With a photovoltaic cell's simulation (drift-diffusion, with HSE06's gap and AMSET on r²SCAN's bands), we obtain for ordered SnSe0.125S0.875 [#146] (light: lamp, lifetime: 1, gap: HSE06, bands: semilocal) a light-to-electricity conversion efficiency under the lamp of 18.7 %, a Voc (lamp illumination) of 0.55 V, a short-circuit responsivity under the lamp spectrum of 470 mA/W and a FF under lamp light of 72 %.
Calculations on BeAlBO4 [Pnma] with r2SCAN yield an E_f of -2.88 eV atom⁻¹.
With r²SCAN+rVV10, we obtain for IrAsS3 [#62] a magnetization M of 0.00 μB/atom.
With r2SCAN, we obtain for CaAlSn5 [#143] a volumetric mass density of 4.96 g/cc, an energy relative to competing phases of 44 meV per atom, a cohesion energy of 3.33 eV atom⁻¹ and a DOS at the Fermi level of 0.14 per eV per atom.
Calculations on CuMgO2 [#123] with r²SCAN linear response (remark: above the gap, and may be far too high) yield a magnon band width W_mag (linear-response method) of 636 meV.
Calculations on MnFe2F9 [#15] with r²SCAN+U yield a maximum altermagnetic splitting ΔE_max of 0.17 eV, an average altermagnetic spin splitting of 0.054 eV and an energy of the lowest non-altermagnetic order relative to the lowest altermagnetic order of 17.4 meV per magnetic atom.
Calculations on SrAl3B [#65] with r2SCAN yield a magnetization M of 0.00 μB/atom.
With r²SCAN+rVV10, we obtain for Zn2Sn2As3P [#7] an E_f of -0.24 eV atom⁻¹.
Calculations on a (211)-oriented surface of gamma-CuBr with r2SCAN yield a surface energy of 0.12 J/m².
With r2SCAN, we obtain for CoPd5Ge3 [P-62m] a maximum magnetic moment on an individual atom of 1.46 Bohr magnetons, a volume magnetization μ_0M of 0.12 T, a modulus of the electron spin polarization P(E_F) of 40 % and an energy advantage of parallel spin alignment over the best alternative arrangement of 4 meV per magnetic atom.
Calculations on In2NbO5 [#13] with r2SCAN yield a magnetization M of 0.00 μB/atom.
Calculations on LiFeSiO4 [C2221] with r2SCAN yield a shear modulus of elasticity of 30 GPa and an E-modulus of 77 GPa.
Calculations on chalcopyrite CdSiAs2 with HSE06 yield a computed band-gap energy of 1.43 eV. Experimentally, CdSiAs2 (I-42d) has a band gap of 1.6 eV (chalcopyrite, 298 K).
Calculations on ScPd4Al3 [R-3m] with r2SCAN yield a volume of 15.1 Å³/atom.
Calculations on Hf2CuSi3 [#38] with r2SCAN yield a volume of 16.0 Å³/atom.
With r2SCAN, we obtain for Mg2ZrAu [#123] a volumetric mass density of 6.97 g/cc, an energy relative to competing phases of 146 meV per atom, a cohesion energy of 3.40 eV atom⁻¹ and a DOS at the Fermi level of 0.51 per eV per atom.
Calculations on SrMnO2 [#59] with r2SCAN yield a magnetization M of 0.00 μB/atom.
With r2SCAN, we obtain for Sr3O2 [#63] a maximum magnetic moment on an individual atom of 0.05 Bohr magnetons, a volume magnetization μ_0M of 0.00 T and a modulus of the electron spin polarization P(E_F) of 0.00 %.
Calculations on Hf2Nb2Fe4Ge3Si4 [#35] with PBEsol+DMFT at 600 K with a fixed double counting yield a proportion of states on the magnetic ions at the poorer edge of the DMFT band gap, defined as 0 if the gap is absent or set by a broad band of 0.00 %.
With r2SCAN, we obtain for a (001)-oriented surface of BaTi3N4 [#129] a work function φ of 2.23 eV.
With r²SCAN+rVV10, we obtain for AgAuCF6 [P-1] a volumetric mass density of 6.03 g/cc, an energy relative to competing phases of 45 meV per atom, a cohesion energy of 3.77 eV atom⁻¹ and a DOS at the Fermi level of 0.03 per eV per atom.
Calculations on K3TmSb2 [#206] with r2SCAN (remark: 4f moments left out) yield a magnetization M of 0.00 μB/atom.
With r²SCAN+rVV10, we obtain for ordered Cs0.5K0.5P [#19] a bulk modulus of 22 GPa.
With r2SCAN, we obtain for Mn2RhIr [#65] a volumetric mass density of 12.39 g/cc, an energy relative to competing phases of 1 meV per atom, a cohesion energy of 5.20 eV atom⁻¹ and a DOS at the Fermi level of 0.69 per eV per atom.